DFT results

r2SCAN+rVV10 gives HfSnPtSe$_6$ (space group P312) a formation energy of -0.74 eV per atom.

SOGGA gives BaNi$_2$Si (space group Pmmn) a density of states within about 0.2 eV of the Fermi level of 0.469 states/eV per atom.